Calculations on a free-standing (100) film of 4 cation layers cut from α-PbO2-type (Pbcn) TiO2 (indexed on a 4.5 × 5.5 × 4.9 Å cell, bare) with HSE06 on r2SCAN+rVV10 geometries (remark: not checked against measurements) yield a surface energy (mean of both faces) of 1.3 J/m2 and a magnitude of the difference between its faces' vacuum levels of 0.00 eV.

Calculations on the gas-phase dissociative ionization e⁻ + Ir(MeCp)(C2H4) → Ir(MeCp)⁺ + C2H4 + 2 e⁻ with ωB97M-V//ωB97X-D3(BJ) (remark: not checked against measurements) yield a thermochemical threshold energy at 0 K of 9.15 eV.

With dielectric-dependent range-separated hybrid r2SCAN, we obtain for Cr_ad on free-standing ML h-BN (remark: such values missed their lab check) a transition level above valence band (+1/0) of 2.88 eV and a transition level relative to the vacuum level (+1/0) of -4.97 eV.

With PBE0-D3(BJ)//ωB97X-D3(BJ), we obtain for electron-impact cracking of SnCl3 gas to SnCl2⁺ + Cl + 2e⁻ (remark: not checked against measurements) a thermochemical threshold energy at 0 K of 11.76 eV.

With r2SCAN+rVV10, we obtain for an S atom (bonded to H and C, and to Mo of the surface; donating an H bond to O) of intact adsorbed MeSH on p(2×1)-O/Mo(110) (0.5 ML, threefold hollow) (0.89 nm⁻² coverage) (remark: at best metastable, as a reacted form is lower) a bond length S-H of 1.35 Å, a bond length S-C of 1.81 Å, a bond length S-Mo (to the surface) of 2.58 Å, a hydrogen-bond length from H to its acceptor (donated to O) of 2.21 Å and a height above the adsorbate-free surface's top heavy atom of 1.4 Å.

Calculations on Rh(acac)(cod) adsorbed on Rh(111) (acac: acetylacetonate, cod: 1,5-cyclooctadiene) with detailed balance with unit sticking on optB88-vdW//rev-vdW-DF2 (remark: the same calculation in rev-vdW-DF2 missed its lab check on binding energies) yield a log10 of the desorption rate constant in s⁻¹ (200 °C) of -9.2, a log10 of the desorption rate constant in s⁻¹ (300 °C) of -4.1 and a log10 of the desorption rate constant in s⁻¹ (400 °C) of -0.5.

With RPBE on r2SCAN geometries, we obtain for cobalt on the titanium site (CoTi) in titanium trialuminide (TiAl3) [I4/mmm] (remark: not checked against measurements) a solution energy (against bulk Co and bulk Ti) of 1.25 eV.

Calculations on a Ga atom (bonded to 4 O; 3.09 Å from the defect) at an O vacancy holding one H (charge +1; as H on metal; the missing O was bonded to 3 Ga; nearest metals Ga at 1.8 Å, Ga at 1.8 Å, Ga at 2.6 Å, Ga at 3.1 Å and Ga at 3.4 Å) in amorphous Ga2O3 with LAK on r2SCAN geometries (remark: such values missed their lab check; a learned potential made the glass) yield a quadrupole coupling C_Q of ⁷¹Ga of -13.1 MHz.

With HSE06, we obtain for the O-site F dopant in a-InGaZnO4 (O site, d(O–Ga) = 1.84, 1.88 Å and d(O–Zn) = 2.03 Å in the pristine structure, E_F = E_CBM, chemical potentials from ½F2 and ½O2) (remark: a learned potential made the glass; not checked against measurements; one site in one model; in a larger cell the conduction band may take its electrons; includes a lasting rearrangement of the glass) a formation energy (charge -1) of 1.72 eV.

Calculations on gaseous Mo(CO)2⁻ (anion of: dicarbonylmolybdenum) with ωB97M-V//ωB97X-D3(BJ) yield a ground-state spin multiplicity of 2.

Calculations on the band of the O-H stretch of OH bonded to two Al (the higher in wavenumber of 2 such; 3 modes per cell) at the reacting site before the step O-H* + SiMe2(NMe2)2 → O-SiMe2(NMe2)* + HNMe2 on hydroxylated α-Al2O3(0001), with 15.3 bridging OH per nm² (1.4 nm² cell) with PBEsol (remark: not checked against measurements; rough, from few k-points) yield an infrared intensity (per cell, summed over both in-plane directions) of 15 km/mol.

Calculations on gaseous Co(NH2)2 (name: diamidocobalt) with PBE0-D3(BJ)//ωB97X-D3(BJ) (remark: not checked against measurements; not a one-electron transition, so may not be a spectrum's first strong band) yield a vertical electron affinity of 0.72 eV.

Calculations on fcc scandium(II) hydride with optB88-vdW//rev-vdW-DF2 (remark: not checked against measurements) yield a harmonic free energy of formation at 200 °C (from solid Sc and H2 gas at 1 bar) of -0.502 eV/atom, a harmonic free energy of formation at 300 °C (from solid Sc and H2 gas at 1 bar) of -0.452 eV/atom and a harmonic free energy of formation at 400 °C (from solid Sc and H2 gas at 1 bar) of -0.403 eV/atom.

With r2SCAN molecular dynamics, we obtain for a recoiling Si atom in Si [Fd-3m] (bonded to 4 Si, 144-atom cell at 0 K, kicked about 3° off [221], 19° from pointing at a bonded neighbour, on a line that passes 0.8 Å from the Si atom 2.2 Å ahead) a greatest kinetic energy of any other atom (after a recoil of 6.91 eV) of 3.5 eV, a greatest kinetic energy of any other atom (after a recoil of 8.29 eV) of 4.1 eV, a greatest kinetic energy of any other atom (after a recoil of 9.95 eV) of 5.0 eV, a greatest kinetic energy of any other atom (after a recoil of 11.9 eV) of 6.1 eV, a greatest kinetic energy of any other atom (after a recoil of 14.3 eV) of 7.5 eV and a greatest kinetic energy of any other atom (after a recoil of 15.7 eV) of 8.2 eV.

With ωB97M-V//ωB97X-D3(BJ), we obtain for the gas-phase ion-pair formation e⁻ + B(vinyl)3 → B(vinyl)2⁺ + C2H3⁻ + e⁻ (remark: not checked against measurements) a thermochemical threshold energy at 0 K of 10.07 eV.

With rev-vdW-DF2//r2SCAN+rVV10, we obtain for the removal of one surface atom as InBr3(g) on initially bare bixbyite-type In2O3(111) after O → 2 Br exchange at 3.4 O sites per nm² (1.78 nm² surface cell) (remark: not checked against measurements; a rebuilt layer, which a real surface needn't reach; an upper bound) a removal energy (at the easiest site found, with any ligands taken from the surface) of 1.93 eV.